According to r2SCAN+rVV10, the reaction (O)2Sn(NMe2)2* + H2O → (O)2Sn(NMe2)(OH)* + HNMe2 (co-reactant's ligand exchange; following O-H* + Sn(NMe2)4 → O-Sn(NMe2)3* + HNMe2 and then O-H* + O-Sn(NMe2)3* → (O)2Sn(NMe2)2* + HNMe2; the grafted Sn is bonded to two O of the surface) on amorphous SiO2 with 4.1 OH per nm² (1.45 nm² cell) (remark: one patch of a glass that a learned potential made; charges from the smooth valence density) has a q_Bader(reacting Sn) at the TS of 2.31 e and a q_Bader(reacting N) at the TS of -1.21 e.